crystal, case, method, result
gaseous InCl2(iPr-amd), "name: dichloro(N,N'-diisopropylacetamidinato)indium", ωB97M-V//ωB97X-D3(BJ), N 2p share of the orbital emptied by vertical ionization 86 %; C 2p share of the orbital emptied by vertical ionization 8 %; root-mean-square radius of the orbital emptied by vertical ionization 1.9 Å
gaseous GeMe3(NiPr2), name: (diisopropylamino)trimethylgermane, ωB97M-V//ωB97X-D3(BJ), N 2p share of the orbital emptied by vertical ionization 72 %; C 2p share of the orbital emptied by vertical ionization 19 %; C 2s share of the orbital emptied by vertical ionization 4 %; root-mean-square radius of the orbital emptied by vertical ionization 1.7 Å
gaseous Sn(hmds)(OH), name: (bis(trimethylsilyl)amido)(hydroxo)tin, ωB97M-V//ωB97X-D3(BJ), N 2p share of the orbital emptied by vertical ionization 53 %; C 2p share of the orbital emptied by vertical ionization 18 %; Sn 5p share of the orbital emptied by vertical ionization 7 %; Sn 5s share of the orbital emptied by vertical ionization 7 %; O 2p share of the orbital emptied by vertical ionization 6 %; root-mean-square radius of the orbital emptied by vertical ionization 2.2 Å
gaseous Sn(Me-amd)2, "name: bis(N,N'-dimethylacetamidinato)tin", ωB97M-V//ωB97X-D3(BJ), N 2p share of the orbital emptied by vertical ionization 86 %; H 1s share of the orbital emptied by vertical ionization 10 %; root-mean-square radius of the orbital emptied by vertical ionization 1.9 Å
gaseous SnH3(hmds), name: (bis(trimethylsilyl)amido)trihydridotin, ωB97M-V//ωB97X-D3(BJ), N 2p share of the orbital emptied by vertical ionization 65 %; C 2p share of the orbital emptied by vertical ionization 22 %; H 1s share of the orbital emptied by vertical ionization 7 %; root-mean-square radius of the orbital emptied by vertical ionization 2.0 Å